| crystal | system | method | remark | transition level above valence band of amorphous HfO2 (+2/+1) [eV] | transition level below conduction band of amorphous HfO2 (+2/+1) [eV] | transition level above valence band of amorphous Al2O3 (+2/+1) [eV] | transition level below conduction band of amorphous Al2O3 (+2/+1) [eV] |
|---|---|---|---|---|---|---|---|
| an O vacancy near the interface of amorphous HfO2 on amorphous Al2O3 | 1.9 Å into the amorphous Al2O3 from interface 1, at a site bonded to 3 Al | HSE | one site in one model; a metastable level; not converged with the cell's size; a lower structure may be missing; this method missed its lab check | 4.32 | 1.24 | 4.39 | 1.04 |